At the MACE-MPA-0 (machine-learned potential) level, Ce2CuAgO2S2 (P-4m2, no. 115) (1 + 1 superlattice) shows a cell volume per atom of 17.2 Å³ per atom.
At the DFT (r2SCAN) level, MoRh (P4/mmm, no. 123) shows a ρ of 11.36 g/cm^3, a mean nearest-neighbour (NN) spacing of 2.731 Å, a cell parameter a of 2.731 Å, a unit cell dimension c of 3.897 Å and an average distance from Mo to its 12 nearest neighbors of 2.739 Å.
At the DFT (LDA) level, Zr4S4Se3Te (P3m1, no. 156) shows an electronic DOS in a window of about ±0.4 eV centered on the Fermi energy of 0.211 states/eV per atom.
At the DFT (r2SCAN) level, TaIr2 (Cmmm, no. 65) shows a formation enthalpy of -0.72 eV atom⁻¹.